{"formula": "α-cristobalite SiO2(101) with 4.9 single silanols per nm²", "case": "etch step (*O)2SiCl2 + HF(g) → (*O)SiCl2F + *OH (HF breaking the Si-O back bond; once the site has reacted with 1 HCl), 1.63 nm² cell", "xc": "HSE06-D3(BJ)//r2SCAN+rVV10", "remark": "not checked against measurements", "adsorption energy E_ads before reaction (negative = exothermic) [eV]": -0.59, "product energy minus the sum of the isolated reactant energies [eV]": 0.07, "reaction energy E_rxn of product formation at the best site located, referenced to infinitely separated reactants [eV]": -0.43}
{"formula": "H-Si(100) surface (2×1, 1 H on each dimer atom)", "case": "etch step (*Si)2(*SiH)SiF + HF(g) → (*Si)2SiF2 + *SiH2 (HF breaking the Si-Si dimer bond; doped with P; P in place of a subsurface Si, two bonds from the site), in-plane cell area of 1.18 nm²", "xc": "HSE06-D3(BJ)//r2SCAN+rVV10", "remark": "not checked against measurements; a state is metallic, and so sensitive to the k-mesh; its electronic state is in doubt", "adsorption energy E_ads before reaction (negative = exothermic) [eV]": -0.33}